Computed values

r²SCAN, harmonic predicts that AIS (AgInS2) in R-3m, No. 166 (element: Ag) has an RMS displacement of Ag along one axis at 298 K (r2SCAN) of 0.148 Å.